Calculated properties

compound  space group  case  method  remark  ¹⁷⁷Hf principal hyperfine coupling constant (smallest in magnitude) [MHz]  principal component of A(¹⁷⁷Hf) with the second-largest magnitude [MHz]  ¹⁷⁷Hf A-tensor eigenvalue of largest magnitude [MHz]
monoclinic HfO$_2$  P2$_1$/c, no. 14  Se replacing O (Se$_{O}$), charge -1, spin 1/2, on the O site with 3 Hf at a mean 2.08 Å, about C1 symmetry, nucleus: Hf with 7 O at 2.05 to 2.24 Å, 3.48 Å from the atom with the most spin  HSE  hardly checked against measurements for such a metal; the orbital term is left out, and may be large; the isotropic part lacks core polarization  7.39  8.20  8.56